Computed values

When Ge2O10Zn4 (101) [Imm2, No. 44] is calculated with DFT-r2SCAN, the surface formation energy is 0.67 J m⁻². We ran DFT-r2SCAN on Ge8Ni7Pt (11-2) [P-1, No. 2] (spin-paired calculation) and found that its workfunction is 4.96 eV. We ran r2SCAN-L on dolomite CaMg(CO3)2 [R-3] (element: C) and found that its site-averaged σ_iso(¹³C) is 10.2 ppm and its spread of ¹³C NMR shieldings across sites is 0 ppm. When RuSn [P213, No. 198] is calculated with DFT-r2SCAN, the r2SCAN-BTE phonon thermal conductivity at 300 K, maximised over all directions is 5.02 W m⁻¹ K⁻¹ and the fraction of bulk lattice thermal conductivity retained at a grain size of 50 nm at 300 K (r2SCAN) is 63.2 %. When Al2GeTe [I-42d, No. 122] is calculated with HSE06 with independent particles, the independent-particle optical dielectric constant from the HSE06 band structure is 9.27 and the HSE06 absorption coefficient at 248 nm is 140.14 per μm. When MoZn3 [Pm-3m, No. 221] is calculated with DFT-r2SCAN, the formation energy from the elements is -0.08 eV per atom. When Ca2Mo3O8 [P-1, No. 2] is calculated with r2SCAN+U, the calculated minimum direct band gap is 1.62 eV and the calculated band gap including spin-orbit coupling is 1.54 eV. When C4Mn3NaO12 [R32, No. 155] is calculated with r2SCAN+U, the ρ_calc is 3.32 g/cm3, the formation energy ΔEcp relative to the most competing phases is 19 meV per atom and the DOS at EF is 0.25 per eV per atom.